DFT results

O_i near the SiO₂/Si₀.₅Ge₀.₅(001) interface, Si₀.₅Ge₀.₅ coherently strained to Si (0.9 Å into the Si0.5Ge0.5 from interface 2, bonded to 1 Ge + 1 Si at charge 0, bonded to 2 Si at charge -2) was studied in HSE (remark: one site in one model; shallow levels aren't counted), where its stable charge state across the Si₀.₅Ge₀.₅ band gap equals 0.00 e.